| crystal | system | functional | remark | result |
|---|---|---|---|---|
| interstitially incorporated N close to where the SiO2 film meets the Si(001) substrate in model 2 | Δz = 1.3 Å into Si from interface 1, 3 Si bonded in the +1 state, 3 Si in the -1 state | HSE06 hybrid DFT | one site in one model; a metastable level; includes a wider rearrangement of the stack; the defect moves or rebonds away from this site; this method missed its lab check | E − E_v of Si for the vertical 0 → -1 transition 1.16 eV; reorganisation energy released in charge state -1 after vertical charge transition from 0 0.35 eV; E − E_v of Si for the vertical -1 → 0 transition 0.51 eV; reorganisation energy released in charge state 0 after vertical charge transition from -1 0.30 eV; ΔQ (0/-1) 3.0 amu^½ Å |
| interstitial H in the Al2O3/Si(001) interface region | 0.1 Å into the Si from interface 1, the upper (001) face of Si against Al2O3, bonded to 1 O at charge +1, bonded to 1 Si at charge -1 | HSE06 hybrid DFT | one site in one model; this method missed its lab check; includes rebonding | E − E_v of Si for the vertical 0 → +1 transition 0.21 eV; reorganisation energy released in charge state +1 after vertical charge transition from 0 0.40 eV; ΔQ (+1/0) 7.5 amu^½ Å |
| interstitial H in the Si3N4/Si(111) interface region | Δz = 2.4 Å into Si from interface 2, 1 Si bonded in the +1 state, 1 Si in the -1 state | HSE06 hybrid DFT | one site in one model; a metastable level; this method missed its lab check; includes rebonding | E − E_v of Si for the vertical -1 → 0 transition 0.37 eV; reorganisation energy released in charge state 0 after vertical charge transition from -1 0.64 eV; ΔQ (0/-1) 5.5 amu^½ Å |
| Si vacancy near the interface of Hf0.5Zr0.5O2/SiO2 on (001)-oriented Si | in Si, 1.7 Å from interface 1 (upper Si(001) face in contact with SiO2), site coordinated by 4 Si | HSE06 hybrid DFT | one site in one model; one charge is only metastable; includes a wider rearrangement of the stack; this method missed its lab check; includes rebonding | E − E_v of Si for the vertical -1 → 0 transition 0.47 eV; reorganisation energy released in charge state 0 after vertical charge transition from -1 0.86 eV; ΔQ (0/-1) 12.7 amu^½ Å |
| O vacancy near an interface of the HfO2/SiO2/Si(001) stack | 2.8 Å inside the amorphous HfO2 layer from interface 3 (second SiO2/HfO2 boundary), 4 Hf neighbours bonded | HSE06 hybrid DFT | one site in one model; one charge is only metastable; the defect moves or rebonds away from this site; a nearby site is lower; a lower state of another sort isn't counted; a lower structure may be missing; this method missed its lab check; includes rebonding | E − E_v of Si for the vertical +2 → +1 transition 2.06 eV; ΔQ (+2/+1) 16.4 amu^½ Å |